Computed values

## Ru3Cu2O8 (C2/m, No. 12)
r²SCAN results
volume: 10.8 Å³/atom

## Ru6Sr7O21 (R3, No. 146)
r²SCAN results
volume: 12.4 Å³/atom

## CdSn0.9Si0.1As2 (I-42d, No. 122), random substitutional alloy
r2SCAN+rVV10 results
volume: 27.5 Å³/atom

## NiCa (P63/mmc, No. 194)
r2SCAN+rVV10 results
volume: 24.3 Å³/atom

## Ta1.476V0.524C (P-3m1, No. 164), random substitutional alloy
r²SCAN results
volume: 13.1 Å³/atom

## Sc5S6 (C2/m, No. 12)
r²SCAN results
volume: 19.0 Å³/atom

## Mg5Ni3O8 (R-3m)
r2SCAN+U results
volume: 9.2 Å³/atom

## double perovskite NbInBa2O6
r²SCAN results
volume: 14.3 Å³/atom